Calculated properties

Within HSE06, a pair made of Y on the Al site and Zr on the Al site in wurtzite aluminum nitride (charge 0, spin 1/2, about Cs symmetry, nucleus: N with 3 Al at 1.88 to 1.90 Å, 1 Zr at 2.15 Å and 1 Y at 2.93 Å, 2.15 Å from the atom with the most spin) is found to have a ¹⁴N Fermi contact hyperfine constant of -1.42 MHz, a ¹⁴N anisotropic hyperfine constant b (A∥ = a + 2b) of 2.28 MHz, a ¹⁴N nuclear quadrupole coupling constant of -0.85 MHz, an electric field gradient asymmetry parameter of 0.25, a net spin within the atom's Voronoi cell of 0.065 electrons and a p-projected spin magnetization within the atom's PAW sphere of 0.012 electrons.
Re on Ga's site in wurtzite GaN in P63mc (charge +2, spin 1, about C3v symmetry, nucleus: N with 4 Ga at 1.93 to 1.96 Å, 4.95 Å from the atom with the most spin, mean of 3 alike) was studied in PBEsol on HSE06 geometries, where its ¹⁴N Fermi contact hyperfine constant equals 0.91 MHz, its ¹⁴N anisotropic hyperfine constant b (A∥ = a + 2b) equals 0.18 MHz, its ¹⁴N nuclear quadrupole coupling constant equals 0.33 MHz and its net spin within the atom's Voronoi cell equals 0.006 electrons.
Within PBEsol on HSE06 geometries, C on N's site next to interstitial H in h-BN in P63/mmc (at the measured lattice, charge -1, spin 1/2, about C3v symmetry, nucleus: N with 3 B at 1.43 to 1.48 Å, 2.3 Å from the atom with the most spin, mean of 3 alike) (remark: this charge is never the stable one) is found to have a ¹⁴N Fermi contact hyperfine constant of 2.72 MHz, a ¹⁴N anisotropic hyperfine constant b (A∥ = a + 2b) of 0.81 MHz, a ¹⁴N nuclear quadrupole coupling constant of -0.37 MHz and a net spin within the atom's Voronoi cell of 0.018 electrons.